Simulation summary

ordered Mg0.4Cd0.2Zn0.4Se [R3m], under biaxial strain of +1.5% in the (0001) plane
functional: PET-OMat-S (machine-learned potential)
ΔE vs. the undeformed cell: 3.251 meV/atom
average in-plane stress (tensile positive): 1.311 GPa

ScAgGa [P-6m2], uniaxial [1-100] strain of +0.75%
functional: PET-MAD-S 1.6 (machine-learned potential)
ΔE vs. the undeformed cell: 0.487 meV/atom
axial stress under uniaxial loading (tensile positive): 1.100 GPa

KAlSeTe [I212121], +1.2% uniaxial strain along [010]
functional: PBEsol
ΔE vs. the undeformed cell: 0.525 meV/atom
axial stress under uniaxial loading (tensile positive): 0.442 GPa

PbB2SnO6 [R-3], uniaxially strained by +3% along [0001], zero transverse strain
functional: optPBE-vdW
ΔE vs. the undeformed cell: 3.281 meV/atom
axial stress under uniaxial loading (tensile positive): 3.155 GPa

Al5N2P3 [R3m], uniaxial [11-20] strain of -1.6%
functional: r²SCAN
ΔE vs. the undeformed cell: 2.017 meV/atom
axial stress under uniaxial loading (tensile positive): -2.542 GPa

Cu2CdGeS2Se2 [Fmm2], under biaxial strain of -3.6% in the (001) plane
functional: r²SCAN
ΔE vs. the undeformed cell: 14.96 meV/atom
average in-plane stress (tensile positive): -3.199 GPa

ordered Sn0.5Ge0.5S0.5Se0.5 [R3m], under biaxial strain of +3% in the (0001) plane
functional: PET-OMAD-S (machine-learned potential)
ΔE vs. the undeformed cell: 8.507 meV/atom
average in-plane stress (tensile positive): 1.843 GPa

wurtzite CdTe, +1.5% [11-20]/[1-100] shear strain
functional: bond-order (force field)
ΔE vs. the undeformed cell: 0.379 meV/atom
σ_shear: 0.231 GPa

AlAs, under biaxial strain of -0.75% in the (001) plane
functional: LDA
ΔE vs. the undeformed cell: 0.918 meV/atom
average in-plane stress (tensile positive): -0.861 GPa

B2NP [P-4m2], under biaxial strain of +2% in the (001) plane
functional: GFN1-xTB (tight binding)
ΔE vs. the undeformed cell: 10.14 meV/atom
average in-plane stress (tensile positive): 8.874 GPa

CsRbCaH4 [I4mm], +1.5% shear strain between [100] and [001]
functional: r²SCAN
ΔE vs. the undeformed cell: 0.124 meV/atom
σ_shear: 0.118 GPa

Al2Se5 [C2/m], uniaxial [010] strain of -2%
functional: LDA
ΔE vs. the undeformed cell: 2.906 meV/atom
axial stress under uniaxial loading (tensile positive): -1.988 GPa